{"compound": "gas-phase reaction Nb(CH3O)5 → Nb(CH3O)3(HCHO) + CH3OH", "method": "PBE0-D3(BJ)", "remark": "the same calculation in ωB97M-V missed its lab check on main-group barriers", "ΔH‡ at 298 K for one step [kJ/mol]": 165.4, "ΔS‡ at 298 K and 1 bar for one step [J/(mol K)]": -23}
{"compound": "amorphous In-Ga-Zn-O (In:Ga:Zn = 3:1:2)", "system": "O atom (bonded to 4 In; 2.58 Å from the defect) at an O vacancy (charge +2; the missing O was bonded to 4 In; nearest metals In at 2.0 Å, In at 2.3 Å, In at 2.4 Å, In at 2.4 Å and Ga at 3.3 Å)", "method": "HSE06 on r2SCAN geometries", "remark": "such values missed their lab check; a learned potential made the glass; includes a lasting rearrangement of the glass", "C_Q(¹⁷O) [MHz]": -3.00}
{"compound": "low-density amorphous InGaZnO4 (4.75 g/cm³)", "system": "O atom (bonded to 2 In, 1 Ga and 1 Zn; 3.51 Å from the defect) at an O vacancy (charge 0; the missing O was bonded to 2 In and 1 Ga; nearest metals Ga at 1.9 Å, In at 1.9 Å, In at 2.4 Å, Zn at 3.3 Å and Zn at 3.4 Å)", "method": "r2SCAN meta-GGA", "remark": "such values missed their lab check; a learned potential made the glass; the structure isn't a minimum in HSE06; the sign means little, as η is near 1", "C_Q(¹⁷O) [MHz]": -3.35, "quadrupolar asymmetry parameter ηQ": 0.91}
{"compound": "amorphous In-Ga-Zn-O (In:Ga:Zn = 1:1:2)", "system": "Zn atom (bonded to 4 O; 3.34 Å from the defect) at an O vacancy (charge +2; the missing O was bonded to 1 In and 3 Zn; nearest metals Zn at 2.0 Å, Zn at 2.0 Å, Zn at 2.3 Å, In at 2.4 Å and In at 3.3 Å)", "method": "LAK on r2SCAN geometries", "remark": "such values missed their lab check; a learned potential made the glass; includes a lasting rearrangement of the glass", "C_Q(⁶⁷Zn) [MHz]": 21.7}
{"compound": "TiO2 in its rutile form", "system": "(100) film at +2% biaxial strain, space group Pnn2, the ideal rutile cell's axes", "method": "r2SCAN+rVV10", "remark": "this method missed its lab check; functionals disagree on how polar it is; the cell is polar, so this may be a frozen ferroelectric's response; r2SCAN+rVV10 missed a lab check of how strain shifts anatase's soft mode; undoped rutile TiO2 comes out much too soft", "wavenumber of the soft transverse optical phonon polarised along a [cm⁻¹]": 118, "wavenumber of the soft transverse optical phonon polarised along b [cm⁻¹]": 88, "frequency of the soft mode polarized along c [cm⁻¹]": 114, "ratio of the soft-mode dielectric strength to the ionic permittivity along a": 0.99, "ratio of the soft-mode dielectric strength to the ionic permittivity along b": 0.99, "relative weight of the soft mode in the phonon part of the permittivity (E ∥ c)": 1}
{"compound": "a-Si3N4 with 4.3 F/nm² and 4.3 NH/nm²", "system": "reaction HfCp(NMe2)3 → Hf(C5H5)(NMe2)2* + NMe2* (opening one of the surface's Si-N bonds; HfCp(NMe2)3 = (cyclopentadienyl)tris(dimethylamido)hafnium), surface cell area 1.16 nm²", "method": "r2SCAN+rVV10", "remark": "crowded by its periodic images; one patch of a glass that a learned potential made; the saddle covers only part of the step; the slab has a lower form", "dTS(Hf–N) of the bond formed in the reaction [Å]": 2.15, "dTS(N–Si) of the bond formed in the reaction [Å]": 1.75, "Hf–N separation at the saddle point for the bond that breaks [Å]": 3.80, "N–Si separation at the saddle point for the bond that breaks [Å]": 2.49, "lower limit of the transition-state imaginary frequency [cm⁻¹]": 72}
{"compound": "AlCpI2 adsorbed on Al-terminated θ-CuAl2(001)", "method": "detailed balance with unit sticking on r2SCAN+rVV10//rev-vdW-DF2", "remark": "the same calculation in rev-vdW-DF2 missed its lab check on binding energies; an adsorbate has partly split", "log10 of the desorption rate constant in s⁻¹ at 200 °C": -3.4, "log10 of the desorption rate constant in s⁻¹ at 300 °C": 0.1, "log10 of the desorption rate constant in s⁻¹ at 400 °C": 2.5}
{"compound": "heavily doped InGaZnO4 (R3m) in which 3.1×10²¹ aluminum atoms per cm³ replace 25% of the gallium atoms", "system": "crystalline, Ga and Zn in distinct layers, ordered neutral dopants, lattice constants fixed at pristine r2SCAN values, SOC neglected", "method": "TASK on r2SCAN geometries", "remark": "the same calculation in HSE06 missed its lab check", "calculated ΔEg on doping (host-like band edges) [eV]": 0.162}
{"compound": "amorphous In-Ga-Zn oxide (In:Ga:Zn = 3:1:1)", "system": "Ga atom (bonded to 5 O at 1.84 to 2.13 Å), defect-free, quenched sample 1", "method": "r2SCAN meta-GGA", "remark": "such values missed their lab check; a learned potential made the glass", "nuclear quadrupole coupling constant C_Q of ⁷¹Ga [MHz]": -15.0, "quadrupolar asymmetry parameter ηQ": 0.80}
{"compound": "amorphous In-Zn oxide (In:Zn = 1:5)", "system": "In atom (bonded to 5 O; 2.97 Å from the defect) at interstitial H (charge -1; as H on metal; nearest metals Zn at 1.7 Å, Zn at 1.7 Å, In at 2.7 Å, In at 3.0 Å and Zn at 3.0 Å)", "method": "r2SCAN meta-GGA", "remark": "not checked against measurements; a learned potential made the glass; usually not the lowest form at this charge; without the cell's charged background, about 0.2 eV higher per unit of positive charge; with the core hole its sign may differ", "In 1s binding energy shift without final-state effects, relative to the In average in the defect-free film [eV]": 0.17, "In 1s binding energy shift without final-state effects, relative to the same atom in the absence of the defect [eV]": 0.04}
{"compound": "germanium (100) surface, initially bare with p(2×2) buckled dimers, with 3.1 × 10¹⁴ H atoms/cm² adsorbed", "system": "reaction 1/2 H2(g) → H(surface), 1.28 nm² supercell", "method": "RPBE//r2SCAN+rVV10", "remark": "r2SCAN+rVV10 missed its lab check on metals", "mean reaction energy between zero coverage and this coverage [eV]": -0.35, "ΔEr averaged over the coverage interval starting at 1.6 nm⁻² and ending at this coverage [eV]": -0.35}
{"compound": "wurtzite GaN with B on 8.33% of the cation sites", "system": "(0001) film at 0% biaxial strain, one quasi-random Ga44B4N48 cell", "method": "r2SCAN+rVV10", "remark": "this method missed its lab check", "ε∞ (E ⊥ c)": 5.37, "electronic contribution-only relative permittivity ε∞,33, 3 ∥ c": 5.55}